Calculated properties

formula	system	functional	remark	result
amorphous Ga-Zn oxide (Ga:Zn = 2:1)	Zn atom (bonded to 4 O; 3.72 Å from the defect) at interstitial H (charge +1; as a hydroxyl; nearest metals Ga at 2.3 Å, Ga at 2.4 Å, Ga at 2.6 Å, Zn at 2.6 Å and Zn at 3.0 Å)	HSE06 on r2SCAN geometries	such values missed their lab check; a learned potential made the glass	⁶⁷Zn quadrupole coupling C_Q (eQV_zz/h) 25.0 MHz
amorphous Ga-Zn-O with Ga:Zn = 5:1	Zn atom (bonded to 4 O; to 5 O without the defect; 3.60 Å from the defect) at an O vacancy with one H 2.0 Å away (charge -1; as H on metal; the missing O was bonded to 3 Ga; the metals nearest to the vacant site are Ga at 1.2 Å, Ga at 1.5 Å, Ga at 2.9 Å, Ga at 3.3 Å and Ga at 3.5 Å)	HSE06 on r2SCAN geometries	such values missed their lab check; a learned potential made the glass; metals trap two of the electrons; includes a lasting rearrangement of the glass	⁶⁷Zn quadrupole coupling C_Q (eQV_zz/h) 25.2 MHz
amorphous In-Zn oxide (In:Zn = 1:1)	Zn atom (bonded to 4 O; 3.81 Å from the defect) at an O vacancy (charge +2; the missing O was bonded to 1 In and 3 Zn; nearest metals In at 1.9 Å, Zn at 2.2 Å, Zn at 2.6 Å, Zn at 3.0 Å and Zn at 3.3 Å)	HSE06 on r2SCAN geometries	such values missed their lab check; a learned potential made the glass; includes a lasting rearrangement of the glass	⁶⁷Zn quadrupole coupling C_Q (eQV_zz/h) 37.5 MHz
amorphous In-Zn-O with In:Zn = 1:5	Zn atom (bonded to 4 O at 1.93 to 2.10 Å), pristine structure from quench run 6	r2SCAN with semicore states	such values missed their lab check; a learned potential made the glass	⁶⁷Zn quadrupole coupling C_Q (eQV_zz/h) -25.0 MHz
amorphous In-Zn-O with In:Zn = 1:3	Zn atom (bonded to 4 O; 2.91 Å from the defect) at an O vacancy (charge +2; the missing O was bonded to 2 In and 2 Zn; nearest metals Zn at 2.1 Å, Zn at 2.5 Å, In at 2.5 Å, Zn at 2.9 Å and In at 2.9 Å)	LAK on r2SCAN geometries	such values missed their lab check; a learned potential made the glass; includes a lasting rearrangement of the glass	⁶⁷Zn quadrupole coupling C_Q (eQV_zz/h) -19.1 MHz
amorphous In-Ga-Zn oxide (In:Ga:Zn = 1:3:2)	Zn atom (bonded to 4 O; 2.28 Å from the defect) at an O vacancy (charge 0; the missing O was bonded to 2 In and 2 Zn; nearest metals Zn at 1.4 Å, In at 1.8 Å, Zn at 2.3 Å, In at 3.1 Å and Zn at 3.2 Å)	HSE06 on r2SCAN geometries	such values missed their lab check; a learned potential made the glass	⁶⁷Zn quadrupole coupling C_Q (eQV_zz/h) -30.0 MHz
amorphous indium gallium zinc oxide with an atomic ratio of In:Ga:Zn = 2:1:3	Zn atom (bonded to 4 O at 1.90 to 2.10 Å), pristine structure from quench run 3	LAK on r2SCAN geometries	such values missed their lab check; a learned potential made the glass	⁶⁷Zn quadrupole coupling C_Q (eQV_zz/h) 31.0 MHz
amorphous indium gallium zinc oxide with an atomic ratio of In:Ga:Zn = 5:1:6	Zn atom (bonded to 4 O; 3.66 Å from the defect) at an O vacancy with one H 2.5 Å away (charge -1; as H on metal; the missing O was bonded to 3 In; the metals nearest to the vacant site are In at 1.9 Å, In at 2.2 Å, In at 2.4 Å, In at 2.5 Å and Ga at 3.6 Å)	LAK on r2SCAN geometries	such values missed their lab check; a learned potential made the glass; it may ionize in a larger cell; metals trap two of the electrons, and in HSE06 such forms are almost never as stable as charge +1; includes a lasting rearrangement of the glass	⁶⁷Zn quadrupole coupling C_Q (eQV_zz/h) 14.8 MHz
amorphous indium gallium zinc oxide with an atomic ratio of In:Ga:Zn = 2:3:1	Zn atom (bonded to 5 O; 3.63 Å from the defect) at interstitial H (charge +1; as a hydroxyl; nearest metals Ga at 2.6 Å, Zn at 2.6 Å, In at 2.7 Å, In at 2.7 Å and In at 2.7 Å)	r2SCAN	such values missed their lab check; a learned potential made the glass; the structure isn't a minimum in HSE06; includes a lasting rearrangement of the glass	⁶⁷Zn quadrupole coupling C_Q (eQV_zz/h) -37.5 MHz; asymmetry η_Q of the quadrupole coupling tensor 0.37
amorphous Ga-Zn-O with Ga:Zn = 1:5	Zn atom (bonded to 4 O; 3.63 Å from the defect) at an O vacancy holding one H (charge +1; as H on metal; the missing O was bonded to 1 Ga and 3 Zn; nearest metals Ga at 1.7 Å, Zn at 2.0 Å, Zn at 2.3 Å, Zn at 2.4 Å and Zn at 3.4 Å)	LAK on r2SCAN geometries	such values missed their lab check; a learned potential made the glass	⁶⁷Zn quadrupole coupling C_Q (eQV_zz/h) 22.0 MHz
amorphous InGaZnO4 (cooled at 3 K/ps)	Zn atom (bonded to 4 O; 3.90 Å from the defect) at an O vacancy (charge 0; the missing O was bonded to 2 In and 2 Zn; nearest metals In at 1.9 Å, In at 1.9 Å, Zn at 2.2 Å, Zn at 2.3 Å and Ga at 3.4 Å)	r2SCAN	such values missed their lab check; a learned potential made the glass; the sign means little, as η is near 1	⁶⁷Zn quadrupole coupling C_Q (eQV_zz/h) 14.8 MHz; asymmetry η_Q of the quadrupole coupling tensor 0.92
amorphous indium gallium zinc oxide with an atomic ratio of In:Ga:Zn = 3:1:1	Zn atom (with a share of the trapped electrons; neighbours O at 1.89, 1.98 and 2.27 Å; nearest metal Ga at 2.33 Å; 1.76 Å from the defect) at an O vacancy with one H 3.9 Å away (charge -1; as H on metal; the missing O was bonded to 2 In and 1 Zn; the metals nearest to the vacant site are Ga at 1.1 Å, Zn at 1.8 Å, Zn at 2.0 Å, In at 3.3 Å and Zn at 3.4 Å)	HSE06 on r2SCAN geometries	such values missed their lab check; a learned potential made the glass; it may ionize in a larger cell; metals trap two of the electrons, and in HSE06 such forms are almost never as stable as charge +1	⁶⁷Zn quadrupole coupling C_Q (eQV_zz/h) 36.7 MHz; asymmetry η_Q of the quadrupole coupling tensor 0.81
amorphous In-Zn-O with In:Zn = 5:1	Zn atom (bonded to 4 O at 1.91 to 2.01 Å), pristine structure from quench run 5	LAK on r2SCAN geometries	such values missed their lab check; a learned potential made the glass	⁶⁷Zn quadrupole coupling C_Q (eQV_zz/h) -20.6 MHz
amorphous Ga-Zn-O with Ga:Zn = 1:1	Zn atom (bonded to 4 O at 1.89 to 2.08 Å), pristine structure from quench run 3	r2SCAN with semicore states	such values missed their lab check; a learned potential made the glass; the sign means little, as η is near 1	⁶⁷Zn quadrupole coupling C_Q (eQV_zz/h) 18.6 MHz
amorphous indium gallium zinc oxide with an atomic ratio of In:Ga:Zn = 1:1:4	Zn atom (bonded to 4 O at 1.93 to 2.13 Å), pristine structure from quench run 6	r2SCAN with semicore states	such values missed their lab check; a learned potential made the glass	⁶⁷Zn quadrupole coupling C_Q (eQV_zz/h) 30.4 MHz
amorphous indium gallium zinc oxide with an atomic ratio of In:Ga:Zn = 10:1:1	Zn atom (bonded to 5 O; 3.36 Å from the defect) at interstitial H (charge +1; as a hydroxyl; nearest metals In at 2.5 Å, In at 2.6 Å, In at 2.6 Å, In at 2.7 Å and In at 3.2 Å)	r2SCAN	such values missed their lab check; a learned potential made the glass	⁶⁷Zn quadrupole coupling C_Q (eQV_zz/h) -16.3 MHz; asymmetry η_Q of the quadrupole coupling tensor 0.34